tetragonal Ba₂MgPd₃As₄ [P4̄m2, #115] / r2SCAN / volume per atom 22 Å³ per atom
triclinic Co₂Ru₂Ir₅ [P1̄, #2] / r2SCAN / mean Bader effective charge QB of Co 0.45 e / mean Bader effective charge QB of Ru 0.20 e / mean Bader effective charge QB of Ir -0.26 e